Computed values

Hf2IrGa2 (space group P4/mnc); DFT-r2SCAN; Ga NQCC (absolute value): 7.40 MHz; max. NQR freq. (Ga): 3.93 MHz